According to DFT (r2SCAN), a neutral N vacancy (site 1 of 2) in CsKNiC4N4 (space group C2/c) (44-atom cell) has a mean outward shift of the defect site's first shell of neighbours of -0.171 Å and a largest shift of a host atom of 1.395 Å. At the DFT (r2SCAN) level, a neutral vacancy on the Cu sublattice (site 1 of 2) in CaPd6Cu6 (space group C2/m) (26-atom supercell) shows a mean outward shift of the defect site's first shell of neighbours of -0.011 Å and a largest shift of a host atom of 0.054 Å. According to DFT (r2SCAN), a neutral vacancy on the Rh sublattice in Rh2ZnIn5 (space group P4_2/m) (32-atom supercell) has a mean outward shift of the defect site's first shell of neighbours of -0.097 Å and a largest shift of a host atom of 0.228 Å. At the r²SCAN+D3(BJ) level, a neutral Bi-on-Sb antisite (site 2 of 4) in Bi2Sb4SeTe8 (space group P3m1) (45-atom supercell) shows a mean outward shift of the defect site's first shell of neighbours of 0.061 Å and a largest shift of a host atom of 0.105 Å.